Computed values

| Crystal | Case | Method | Remark | Areal density of Al(film)–Al(electrode) contacts [per nm²] | Shortest Al(film)–Al(electrode) distance [Å] | Mean separation of contacting Al atoms, one in the film and one in the electrode [Å] | 2D density of Sc(film)···Al(electrode) close contacts [per nm²] | Smallest interatomic separation between film-side Sc and electrode-side Al [Å] | avg. contact length, film Sc to electrode Al [Å] |
|---|---|---|---|---|---|---|---|---|---|
| Al(111)/wz-Al0.67Sc0.33N(0001)/Al(111) heterostructure under short-circuit conditions | 8 cation planes thick, ordered alloy with zigzag chains of the rarer cation, fcc Al strained to fit the film, abrupt single-domain model, with 1/3 N added for each outermost cation at its top interface, polarized away from the top interface, at the interface that the polarization points toward | r²SCAN+rVV10 | not checked against measurements; an electrode reconstructed | 3.6 | 2.75 | 2.75 | 10.9 | 3.06 | 3.13 |